First-principles data

alpha-Zn₃V₂O₈ by r2SCAN meta-GGA => modulus of rigidity 52 GPa, E 138 GPa
OF2 (space group Aea2) by r²SCAN+rVV10 => formation energy from the elements -0.02 eV atom⁻¹
manganese iron silicide Mn₃FeSi₄ (space group R3) by r2SCAN meta-GGA => bulk modulus B 190 GPa
thallium vanadium oxide TlV₃O₈ (space group P2₁/m), temperature: 300 by Boltzmann equation in r²SCAN+U => average lattice thermal conductivity at 300 K from the Boltzmann transport equation with r2SCAN+U 1.10 W/(m·K), lowest directional κL at 300 K (r2SCAN+U, phonon BTE) 0.47 W/(m·K), lattice thermal conductivity anisotropy κ_max/κ_min at 300 K (r2SCAN+U, BTE) 3.07, mean phonon Γ/ω (r2SCAN+U, 300 K) 3.5 %, r2SCAN+U coherence fraction κC/(κP + κC) at 300 K 30 %
cesium silver cadmium telluride CsAgCdTe₂ (space group Pnma), temperature: 300 by Boltzmann equation in r²SCAN+rVV10 => mean relative phonon linewidth at 300 K (BTE, r2SCAN) 8.59 %
intermetallic YNiGa₂ (space group Cmcm) by DFT-LDA => formation energy from the elements -0.72 eV atom⁻¹
Cs2Si2Te2Se3 (space group P213) by r²SCAN+rVV10 => theoretical band-gap energy 2.22 eV
AlSbO₄ (space group P2/c) by HSE06 hybrid DFT => V/N 9.9 Å3/atom
intermetallic LiNbCoGa (space group F-43m) by r2SCAN meta-GGA => bulk modulus B 160 GPa
thallium aluminum arsenide TlAl₂As₃ (space group Cmc2₁) by HSE06 hybrid DFT => theoretical direct band gap 1.46 eV
AgGa₂Si₂AsP₄ (space group P1) by HSE06 hybrid DFT => theoretical direct band gap 2.19 eV, theoretical SOC-corrected band gap 1.88 eV
CdTe2 (space group Pa-3), temperature: 300 by r²SCAN+rVV10 => r2SCAN Boltzmann-transport lattice thermal conductivity κl along the best-conducting direction at 300 K 0.79 W/(m·K), mean κ_lat at 300 K with no phonon–isotope scattering (r2SCAN phonon BTE) 0.79 W/(m·K), 4ph scattering rate Γ_4ph normalised by the total rate for heat-carrying modes at 300 K (BTE with r2SCAN force constants) 13.0 %, mean free path above which phonons carry half of the heat at 300 K (Boltzmann transport, r²SCAN) 16.8 nm, aa component of the lattice thermal conductivity tensor at 300 K (BTE with r2SCAN force constants) 0.79 W/(m·K), κph(300 K) parallel to b from the Peierls–Boltzmann equation at the r²SCAN level 0.79 W/(m·K)